DFT results

Compound  Symmetry  Case  Theory  Remark  Result
Co(Me-amd)2 adsorbed on Co/Si-terminated CoSi2(110)  -  Me-amd: N,N'-dimethylacetamidinate  r2SCAN+rVV10//rev-vdW-DF2  the same calculation in rev-vdW-DF2 missed its lab check; may be bound too weakly, as this method favours another spin  energy of adsorption (negative = exothermic) -3.77 eV; E_f (vs. Co(s), CH4(g), NH3(g), H2(g)) 8.07 eV
amorphous In-Ga-O with In:Ga = 1:2  -  O atom (bonded to 1 In and 2 Ga; 2.91 Å from the defect) at an O vacancy holding one H (charge -1; as H on metal; the missing O was bonded to 1 In and 3 Ga; nearest metals Ga at 1.7 Å, Ga at 1.9 Å, Ga at 2.2 Å, In at 2.5 Å and Ga at 3.4 Å)  LAK on r2SCAN geometries  such values missed their lab check; a learned potential made the glass; it may ionize in a larger cell; metals trap two of the electrons, and in HSE06 such forms are almost never as stable as charge +1; the sign means little, as η is near 1  C_Q(¹⁷O) 4.44 MHz
an extra Bi atom in amorphous W39Si23N38  -  relaxed from the largest voids, mean over sites  PBEsol on r2SCAN geometries  the same calculation in r2SCAN missed its lab check; a learned potential made the glass; the glass settled further at some sites; single hops understate the barrier to diffusion  minimum migration energy for one hop 1.74 eV
amorphous phase of In-Ga-Zn-O with 3:1:1 cation stoichiometry  -  O vacancy holding one H (charge 0; as H on metal; the missing O was bonded to 3 In; nearest metals In at 2.0 Å, In at 2.1 Å, In at 2.1 Å, Ga at 3.5 Å and In at 3.8 Å)  LAK on r2SCAN geometries  not checked against measurements; a learned potential made the glass; it may ionize in a larger cell; this form is never the stable one in HSE06  second-moment width √M2 of the full In, Ga and H ESR hyperfine envelope 506.1 mT; overall ESR hyperfine broadening from In, Ga and H nuclei (standard deviation σ, single dominant nucleus excluded) 28.6 mT; spin-density participation ratio normalised to a cell of about 170 atoms 0.035
amorphous-phase Ga2O3  -  Ga atom (bonded to 4 O; 3.03 Å from the defect) at an O vacancy (charge +2; the missing O was bonded to 3 Ga; nearest metals Ga at 1.9 Å, Ga at 2.4 Å, Ga at 2.7 Å, Ga at 3.0 Å and Ga at 3.2 Å)  r²SCAN  such values missed their lab check; a learned potential made the glass  quadrupole interaction constant C_Q of the ⁷¹Ga nucleus -16.0 MHz; quadrupolar asymmetry parameter ηQ 0.49
single Mn adatom on TiN(111) with 1 ML of F occupying the sites of the next N layer  -  unreacted with the surface  r2SCAN+rVV10  this method missed its lab check; an idealized termination  Eb = E_slab + E_atom − E_slab+atom 0.15 eV
AlTa2C  P63/mmc, #194  bound F–vacancy pair, with the vacancy on the C site,, F next to 3 Ta and 3 Al, including the vacancy's formation, F taken from F2 gas, removed C referred to the pure element  r2SCAN+rVV10 on rescaled r2SCAN geometries  not checked against measurements; a site further from the vacancy may bind it more  solution energy E_sol excluding zero-point energy 0.62 eV; dissolution energy with r2SCAN zero-point correction 0.66 eV
substitutionally S-doped Σ9 (221)[1-10] symmetric tilt boundary in fcc Cu  -  one S atom per 0.39 nm² of boundary, pulled along its normal at 0 K with the lateral lattice held, 80-site bicrystal 5.1 Å across at its narrowest with boundaries 12 Å apart  GGA-PBEsol  not checked against measurements  relative change in theoretical tensile strength from the clean GB -19.3 %
TiRu  Pm-3m, #221  Re in solid solution, rich limits set by the pure elements or spontaneous vacancies, ignoring other compounds  optB86b-vdW on r2SCAN geometries  the same calculation in r2SCAN missed its lab check; may not be converged with the cell's size; this route is in doubt  activation energy for Ti-vacancy-mediated diffusion at equilibrium under Ru-rich conditions, referenced to the most stable site 5.70 eV; Ti-rich equilibrium activation enthalpy of diffusion via V_Ti, with its most stable site as the zero of energy 10.29 eV
hexagonal La2O3(0001) hydroxylated to 10.0 OH/nm²  -  reaction O-H* + O-Ta(NtBu)(NEt2)2* → (O)2Ta(NtBu)(NEt2)* + HNEt2 (later ligand exchange; following O-H* + Ta(NtBu)(NEt2)3 → O-Ta(NtBu)(NEt2)2* + HNEt2; the grafted Ta is bonded to one O and one OH of the surface), 1.20 nm² cell  r2SCAN+rVV10  not checked against measurements; may be largely strain; other bonds change too  ΔE_rxn (separated products) 1.19 eV; energy change of reaction up to the adsorbed products 0.13 eV; product desorption energy 1.06 eV
SiO2/Si0.75Ge0.25(001) strained to Si  -  Ge vacancy (charge 0; 7.7 Å into the Si0.75Ge0.25 from the interface; nearest its centre are Ge at 2.0 Å, Si at 2.1 Å and Si at 2.1 Å) in a stack  PBEsol on HSE06 geometries  atoms' shifts narrowly missed their lab check; one small model of the interface; the alloy is an ordered stand-in  defect-induced initial-state ΔEB(Ge 2p) for one atom at a distance of 2.0 Å from the defect center 0.17 eV; initial-state Si 2p core-electron binding energy shift (ΔCEBE) induced by the defect on one atom lying 2.1 Å from its centre, the lower in value of 2 classes at that radius 0.30 eV; defect-induced initial-state Si 2p binding-energy shift for one atom 2.1 Å from the defect center (higher-valued of 2 site types at that distance) 0.46 eV; defect-induced initial-state ΔEB(Si 2p) for one atom at a distance of 2.2 Å from the defect center 0.23 eV; defect-induced initial-state ΔEB(Si 2p) for one atom at a distance of 3.5 Å from the defect center 0.27 eV; average initial-state Si 2p BE shift due to the defect for 2 atoms 3.6 Å from its center 0.23 eV
zinc-blende GaP  -  Va_P-H_i associate, charge -1, spin 1/2, about Cs symmetry  r2SCAN on HSE06 geometries  -  total gallium spin population 0.56 electrons; total hydrogen spin population 0.08 electrons; total phosphorus spin population 0.36 electrons